Crystal & Symmetry & Theory & Calculated bandgap [eV] \\
\hline
B1 Bi1 S4 Sn1 & P2₁, #4 & DFT-HSE06 & 2.0 \\